First-principles data

Crystal & System & Theory & Remark & Result \\
\hline
the aqueous cleavage of the Ge-Ge bond of Ge(OGeH3)3-GeH3 (a cluster model of germanium under its native oxide) by HF2⁻ & 3 further explicit waters, etchant at 1 mol/L, associative path & LC-ωPBE-D3(BJ)/SMD//B3LYP-D4 & this method missed its lab check & Gibbs energy of the reactant complex relative to the separated reactants (25 °C) 19.7 kJ/mol; Gibbs energy of the first transition state relative to the separated reactants (Ge-F forms, 25 °C) 57.6 kJ/mol; Gibbs energy of the first intermediate relative to the separated reactants (adduct, 25 °C) 37.4 kJ/mol; Gibbs energy of the second intermediate relative to the separated reactants (with the bond broken and a new group on the center, 25 °C) 144.8 kJ/mol; Gibbs energy of the third transition state relative to the separated reactants (H transfer, 25 °C) 141.3 kJ/mol; Gibbs energy of the product complex relative to the separated reactants (25 °C) 2.6 kJ/mol \\
the aqueous cleavage of the Si-O bond of SiF3-OSn(OH)3 (a cluster model of a silicate of Sn) by acid hydrolysis with H3O⁺ & 3 further explicit waters, etchant at 1 mol/L, associative path & LC-ωPBE-D3(BJ)/SMD//B3LYP-D4 & this method missed its lab check; includes the metal's uptake of water; the metal may hold too few waters; forms with a further bridge, which can be much lower, were left out & Gibbs energy of the reactant complex relative to the separated reactants (25 °C) -27.1 kJ/mol; Gibbs energy of the first transition state relative to the separated reactants (Si-O forms and H transfer, 25 °C) -6.8 kJ/mol; Gibbs energy of the first intermediate relative to the separated reactants (adduct, 25 °C) -18.0 kJ/mol; Gibbs energy of the second intermediate relative to the separated reactants (adduct, 25 °C) -14.9 kJ/mol; Gibbs energy of the third transition state relative to the separated reactants (Si-O breaks, 25 °C) 4.7 kJ/mol; Gibbs energy of the product complex relative to the separated reactants (25 °C) -13.5 kJ/mol \\
reaction of the F⁻ anion with Ge(OH)$_{3}$–OGe(OH)$_{3}$ (model compound for GeO$_{2}$) that cleaves the Ge–O linkage in water & 2 additional explicit H₂O, etchant at 1 mol L⁻¹, associative reaction path & LC-ωPBE-D3(BJ)/SMD//B3LYP-D4 & this method missed its lab check & Gibbs energy of the reactant complex relative to the separated reactants (25 °C) -6.0 kJ/mol; Gibbs energy of the first transition state relative to the separated reactants (Ge-F forms, 25 °C) 10.5 kJ/mol; Gibbs energy of the intermediate relative to the separated reactants (adduct, 25 °C) -9.1 kJ/mol; Gibbs energy of the second transition state relative to the separated reactants (Ge-O breaks, 25 °C) 48.3 kJ/mol; Gibbs energy of the product complex relative to the separated reactants (25 °C) -9.4 kJ/mol \\
reaction in which OH⁻ cleaves the B–O bond of the borosilicate glass model fragment B(OH)$_{2}$-OSi(OH)$_{3}$ in an aqueous medium & no extra explicit waters, [etchant] = 1 mol/L, by an associative mechanism & PBE0-D3(BJ)/SMD//B3LYP-D4 & this method missed its lab check; with so few waters the separated reactants lie too high, so the etchant seems too reactive & Gibbs energy of the reactant complex relative to the separated reactants (25 °C) -75.3 kJ/mol; Gibbs energy of the first transition state relative to the separated reactants (B-O forms and H transfer, 25 °C) -28.4 kJ/mol; Gibbs energy of the intermediate relative to the separated reactants (adduct, 25 °C) -74.1 kJ/mol; Gibbs energy of the second transition state relative to the separated reactants (B-O breaks, 25 °C) -18.9 kJ/mol; Gibbs energy of the product complex relative to the separated reactants (25 °C) -72.7 kJ/mol \\
H$_{3}$PO$_{4}$-mediated Ga–As bond scission in the GaAs model cluster Ga(OH)$_{2}$(H$_{2}$O)-AsH$_{2}$ in water & 6 additional explicit water molecules, 1 M etchant, pathway in which the metal first binds the incoming group & ωB97M-V/SMD//B3LYP-D4 & this method missed its lab check; includes the metal's uptake of water; the metal may hold too few waters & Gibbs energy of the reactant complex relative to the separated reactants (25 °C) -18.8 kJ/mol; Gibbs energy of the first transition state relative to the separated reactants (Ga-O forms, 25 °C) 5.1 kJ/mol; Gibbs energy of the first intermediate relative to the separated reactants (with the bond whole and a new group other than water on the metal, 25 °C) -35.9 kJ/mol; Gibbs energy of the second transition state relative to the separated reactants (H transfer, 25 °C) 45.4 kJ/mol; Gibbs energy of the second intermediate relative to the separated reactants (with the bond whole and a new group other than water on the metal, 25 °C) -6.6 kJ/mol; Gibbs energy of the product complex relative to the separated reactants (25 °C) -30.4 kJ/mol \\
Si–N bond-breaking reaction between H$_{3}$PO$_{4}$ and Si(NH$_{2}$)$_{3}$-NH$_{2}$ (silicon nitride in the cluster approximation) under aqueous conditions & 2 additional explicit H₂O, etchant at 1 mol L⁻¹, associative reaction path & PBE0-D3(BJ)/SMD//B3LYP-D4 & this method missed its lab check & Gibbs energy of the reactant complex relative to the separated reactants (25 °C) -35.6 kJ/mol; Gibbs energy of the first transition state relative to the separated reactants (Si-O forms and H transfer, 25 °C) -11.3 kJ/mol; Gibbs energy of the intermediate relative to the separated reactants (adduct, 25 °C) -94.8 kJ/mol; Gibbs energy of the second transition state relative to the separated reactants (Si-N breaks, 25 °C) -45.2 kJ/mol; Gibbs energy of the product complex relative to the separated reactants (25 °C) -137.4 kJ/mol \\
the aqueous cleavage of the Si-H bond of Si(GeH3)3-H (a cluster model of SiGe) by HF with H3O⁺ & 3 further explicit waters, etchant at 1 mol/L, its parts already together, direct path with no adduct & ωB97M-V/C-PCM//B3LYP-D4 & this method missed its lab check & Gibbs energy of the reactant complex relative to the separated reactants (25 °C) 49.5 kJ/mol; Gibbs energy of the transition state relative to the separated reactants (Si-F forms, Si-H breaks and 3 H transfers, 25 °C) 128.2 kJ/mol; Gibbs energy of the product complex relative to the separated reactants (25 °C) -20.3 kJ/mol \\
HF$_{2}$⁻-mediated Y–O bond scission in the Y$_{2}$O$_{3}$ model cluster Y(OH)$_{2}$(H$_{2}$O)-OY(OH)$_{2}$(H$_{2}$O) in water & 3 additional explicit water molecules, 1 M etchant, pathway in which the metal first binds the incoming group & ωB97M-V/C-PCM//B3LYP-D4 & this method missed its lab check; includes the metal's uptake of water; the metal may hold too few waters; forms with a further bridge, which can be much lower, were left out & Gibbs energy of the reactant complex relative to the separated reactants (25 °C) -127.6 kJ/mol; Gibbs energy of the first transition state relative to the separated reactants (Y-F forms, 25 °C) -121.2 kJ/mol; Gibbs energy of the first intermediate relative to the separated reactants (with the bond whole and a new group other than water on the metal, 25 °C) -185.4 kJ/mol; Gibbs energy of the second transition state relative to the separated reactants (Y-F forms, 25 °C) -161.0 kJ/mol; Gibbs energy of the second intermediate relative to the separated reactants (with the bond whole and a new group other than water on the metal, 25 °C) -218.3 kJ/mol; Gibbs energy of the third transition state relative to the separated reactants (Y-O breaks, 25 °C) -158.9 kJ/mol \\
aqueous Ti–N bond cleavage by HF and H$_{3}$O⁺ in the TiF$_{3}$-NHTi(OH)$_{3}$ cluster model of an oxidized titanium nitride surface & 3 additional explicit water molecules, 1 M preassociated etchant, incoming ligand binds to the metal first & ωB97M-V/SMD//B3LYP-D4 & this method missed its lab check; includes the metal's uptake of water; the metal may hold too few waters; forms with a further bridge, which can be much lower, were left out & Gibbs energy of the reactant complex relative to the separated reactants (25 °C) -95.2 kJ/mol; Gibbs energy of the first transition state relative to the separated reactants (Ti-F forms, 25 °C) -78.9 kJ/mol; Gibbs energy of the first intermediate relative to the separated reactants (with the bond whole and a new group other than water on the metal, 25 °C) -87.0 kJ/mol; Gibbs energy of the second intermediate relative to the separated reactants (with the bond whole and a new group other than water on the metal, 25 °C) -138.4 kJ/mol; Gibbs energy of the third transition state relative to the separated reactants (Ti-N breaks and H transfer, 25 °C) -92.6 kJ/mol; Gibbs energy of the product complex relative to the separated reactants (25 °C) -210.8 kJ/mol \\
OH⁻-mediated Al–N bond scission in the AlN model cluster AlF$_{2}$(H$_{2}$O)-NHAl(OH)$_{2}$(H$_{2}$O) in water & 3 additional explicit water molecules, 1 M etchant, hydrolysis & PBE0-D3(BJ)/SMD//B3LYP-D4 & this method missed its lab check; includes the metal's uptake of water; the metal may hold too few waters; forms with a further bridge, which can be much lower, were left out & Gibbs energy of the reactant complex relative to the separated reactants (25 °C) -48.6 kJ/mol; Gibbs energy of the transition state relative to the separated reactants (Al-N breaks, 25 °C) -11.3 kJ/mol; Gibbs energy of the product complex relative to the separated reactants (25 °C) -90.6 kJ/mol \\
ClO⁻ oxidation of the Si–H bond in Si(OSiH$_{3}$)$_{2}$(SiH$_{3}$)-H in water (cluster model of native oxide on Si) & 3 additional explicit water molecules, 1 M etchant, stepwise oxidation & ωB97M-V/SMD//B3LYP-D4 & this method missed its lab check & Gibbs energy of the reactant complex relative to the separated reactants (25 °C) 34.0 kJ/mol; Gibbs energy of the intermediate relative to the separated reactants (adduct, 25 °C) 18.5 kJ/mol; Gibbs energy of the second transition state relative to the separated reactants (H-O forms, Si-H breaks and O-Cl breaks, 25 °C) 67.1 kJ/mol; Gibbs energy of the product complex relative to the separated reactants (25 °C) -408.4 kJ/mol \\
Si–Si bond rupture in aqueous medium with F⁻ as the etching species (silicon represented by the cluster Si(OH)$_{3}$–SiH$_{2}$F) & 3 additional explicit H₂O, etchant at 1 mol L⁻¹, associative reaction path & DLPNO-CCSD(T)/CBS//B3LYP-D4 plus ωB97M-V/SMD solvation & this method missed its lab check & Gibbs energy of the reactant complex relative to the separated reactants (25 °C) 16.9 kJ/mol; Gibbs energy of the first transition state relative to the separated reactants (Si-F forms, 25 °C) 32.7 kJ/mol; Gibbs energy of the intermediate relative to the separated reactants (adduct, 25 °C) 20.6 kJ/mol; Gibbs energy of the second transition state relative to the separated reactants (Si-Si breaks and H transfer, 25 °C) 52.1 kJ/mol; Gibbs energy of the product complex relative to the separated reactants (25 °C) -96.5 kJ/mol \\